Calculated properties

Compound  Space group  System  Theory  Bandgap from single-shot GW on top of HSE06 [eV]  Smallest direct QP gap between same-spin bands from one-shot GW on HSE06 [eV]  CBM spin splitting ΔE_CBM (G₀W₀/HSE06) [eV]  VBM spin splitting (G0W0, HSE06 starting point) [eV]
beryllium manganese fluoride BeMnF₄  I4₁/a, No. 88  start: HSE06  G0W0@HSE06  9.23  9.45  0.80  2.39
cadmium nickel oxide CdNi₂O₃  P3̄m1, No. 164  start: HSE06  G0W0@HSE06  2.65  2.65  0.00  0.13